First-principles data

Crystal; Space group; System; Functional; Lowest optical phonon frequency at Γ (imaginary shown as negative) [cm^-1]
brucite MgH₂O₂; P3̄m1; +6.75% shear strain between [0001] and [1-100]; PBE+D3(BJ); 277.6
1T-TaSe₂; -; -2% biaxial strain in the (0001) plane; PBE+D3(BJ); 157.0